Computed values

r2SCAN+D3(BJ) gives Al3GaSb4 (P3m1) (remark: doubtful: it includes the strain energy of another functional's geometry) an energy of mixing ΔE_mix (reference states: AlSb and GaSb, both in space group P63mc) of 1.345 meV per atom.